Computed values

Crystal	Space group	System	Theory	Result
monoclinic Li3CuAl2O6	C2/m	-	r²SCAN	electron density of states mass 11 m_e; effective density of conduction states at 300 K 9.5e+20 per cm³; distance to the next conduction band of its spin 0.02 eV; hole mass 6.6 m_e; hole density of states mass 15 m_e; effective density of valence states at 300 K 1.5e+21 per cm³
monoclinic Li5OsO5	C2/m	-	r²SCAN	energy of formation -1.9 eV/atom
orthorhombic ThSn2	Cmcm	-	r²SCAN	energy of formation -0.6 eV/atom
cubic LaMg16Al12	I-43m	-	r²SCAN	calculated band gap 0.0 eV
orthorhombic CeNi2Sn	Pmma	-	r²SCAN	energy of formation -0.5 eV/atom
Sr2Rh4AgSn3	P-4m2	-	r²SCAN	field gradient Vzz (Sr) 1.48 ×10²¹ V/m²; field gradient's asymmetry (Sr) 0.23; quadrupole coupling size (Sr) 10.9 MHz; highest NQR line (Sr) 1.81 MHz; field gradient Vzz (Ag) 1.25 ×10²¹ V/m²; field gradient's asymmetry (Ag) 0.00
monoclinic KCdSbTe3	P2_1/m	121Sb Mössbauer spectrum	r2SCAN+rVV10	isomer shift against InSb (Sb) -6.69 mm/s; quadrupole coupling (Sb) 3.52 mm/s; field gradient Vzz (Sb) -8.02 ×10²¹ V/m²; field gradient's asymmetry (Sb) 0.06
triclinic TaSe4Cl6	P-1	-	r2SCAN+rVV10 shifted to the HSE06 gap	refractive index at 589 nm (at 28° from a) 1.96; refractive index at 589 nm (at 26° from b) 2.57; refractive index at 589 nm (at 47° from c) 2.62
PdCr3Te8	R-3m	-	r2SCAN with spin–orbit coupling	magnetic anisotropy constant -0.78 MJ/m³; magnetic anisotropy energy -0.52 meV per magnetic atom; spin magnetisation 0.28 T
tetragonal MnAu6Al	I4/mmm	-	r²SCAN	interband ε2 (3 eV) 9.4; interband ε2 (5 eV) 5.4
orthorhombic Ba2Cu3Si5	Ibam	-	r²SCAN	mean interband ε2 from 800 to 2500 nm 36
orthorhombic Mo5Fe	Cmmm	-	r²SCAN	field gradient Vzz (Fe) -0.55 ×10²¹ V/m²; field gradient's asymmetry (Fe) 0.99